Simulation summary

r2SCAN+D4 predicts that trigonal GaB$_2$P$_2$Sb (space group P3m1) has a computed smallest valence-to-conduction band gap at the same k-point of 0.621 eV.
r2SCAN predicts that Al4P2AsSb (space group Pmm2) (at 0.5 GPa) has a largest As–ligand distance in the first coordination shell of 2.456 Å and a relative change in volume ΔV/V$_0$ of -0.644 %.
r2SCAN gives cubic ordered Hf$_{0.5}$Ti$_{0.5}$Ta$_2$ (space group F$\bar{4}$3m) (in the unit cell of HfZrTa$_4$) a mean NN distance of 2.924 Å and an average of the 16 shortest interatomic distances from the Ti site of 3.283 Å.
GFN1-xTB (tight binding) gives tetragonal Ga$_6$P$_5$As (space group P$\bar{4}$m2) an atomic volume of 22.7 Å³ per atom.